DFT results

AM05 run on monoclinic Ga2Al3BAs6 (Cm) finished: hole mass (harmonic mean over directions) = 0.172 m_e
HSE06 hybrid DFT run on tetragonal CsInSe (P4/nmm) (remark: doubtful) finished: hole mass (harmonic mean over directions) = 1.339 m_e